Within SevenNet-0 (machine-learned potential), the (110) Sc2SeSi surface (space group Cmcm) (t_film = 7.6 Å) is found to have a surface energy of 1.09 J/m2.
Mo2Ti (space group I4/mmm) was studied in EAM (force field) (remark: without LO-TO splitting), where its highest zone-center phonon frequency equals 273 cm-1.